First-principles data

Formula, Space group, Functional, Enthalpy of formation [eV atom⁻¹]
Ra2CmTaO6, Fm-3m, DFT (r2SCAN), -3.29
tetragonal TaNi₂Au, #119, DFT (r2SCAN), -0.16
monoclinic TlZnGaCl₄, #11, r2SCAN+rVV10, -1.19
monoclinic Ba₂UBe₂P₄, #12, DFT (r2SCAN), -1.03
trigonal Fr₃Ag₂F₉, #164, DFT (r2SCAN), -2.01
tetragonal SrRhAs, #109, DFT (r2SCAN), -0.95
Cs3NbPoS3, R3m, r2SCAN+rVV10, -1.29
monoclinic LaZrSe₃, #12, r2SCAN+rVV10, -1.89